First-principles data

r²SCAN gives a (321)-oriented GaZr2 surface (I4/mcm) a surface energy σ of 1.94 J/m^2.
r²SCAN gives the (211) surface of Ca2Al2O5 (Ima2) a surface energy σ of 1.60 J/m^2.
r²SCAN gives the (151) surface of Sr2LaCu4O8 (Cmmm) a surface energy σ of 0.93 J/m^2.
r²SCAN+U predicts that a (211)-oriented Mo2MgO4 surface (Fd-3m) (remark: may be polar) has a surface energy σ of 1.79 J/m^2.
r²SCAN gives a (111)-oriented double perovskite IrMgCa2O6 surface a surface energy σ of 1.38 J/m^2.
r²SCAN predicts that a (21-31)-oriented Al3Hf5C surface (P6_3/mcm) has a surface energy σ of 2.09 J/m^2.
r²SCAN gives the (110) surface of NaZn2InTe4 (I-42m) a surface energy σ of 0.25 J/m^2.
r²SCAN predicts that a (103)-oriented Bi2MgSr surface (I4/mmm) has a surface energy σ of 0.48 J/m^2.
r²SCAN predicts that the (001) surface of Y4Pd3Al16 (P4/mmm) has a surface energy σ of 1.16 J/m^2.
r²SCAN predicts that a (031)-oriented Er2GeSi2 surface (Immm) has a surface energy σ of 1.04 J/m^2.
r²SCAN+rVV10 predicts that a (001)-oriented W3Ta5 surface (P4/mmm) has a surface energy σ of 3.20 J/m^2.
r²SCAN+rVV10 predicts that a (100)-oriented K2Sb4S7 surface (C2/c) has a surface energy σ of 0.33 J/m^2.
r²SCAN predicts that the (101) surface of HfZrO (P21/c) has a surface energy σ of 2.08 J/m^2.
r²SCAN+rVV10 gives a (0001)-oriented ZrS2 surface (P-3m1) a surface energy σ of 0.16 J/m^2.
r²SCAN predicts that a (011)-oriented GaZn3AgS5 surface (P1) has a surface energy σ of 0.38 J/m^2.
r²SCAN predicts that a (001)-oriented TaSc4N5 surface (I4/m) has a surface energy σ of 1.42 J/m^2.
r²SCAN+rVV10 predicts that a (21-30)-oriented HfSe surface (P-6m2) has a surface energy σ of 1.91 J/m^2.
r²SCAN+U gives a (100)-oriented Ga2Sr3P4 surface (C2/c) a surface energy σ of 0.66 J/m^2.
r²SCAN predicts that a (001)-oriented RuAgO4 surface (I4_1/a) has a surface energy σ of 0.27 J/m^2.
r²SCAN+rVV10 predicts that the (201) surface of pyrite-type ZnSe2 (Pa-3) has a surface energy σ of 0.54 J/m^2.
r²SCAN gives a (112)-oriented Pt5B2 surface (C2/m) a surface energy σ of 1.07 J/m^2.
r²SCAN predicts that a (131)-oriented Ni4Si surface (Cmmm) has a surface energy σ of 2.24 J/m^2.
r²SCAN gives a (10-1)-oriented AlInCu2SeS3 surface (P1) a surface energy σ of 0.51 J/m^2.
r²SCAN+rVV10 gives a (112)-oriented In4CdSb4S surface (I-4) a surface energy σ of 0.56 J/m^2.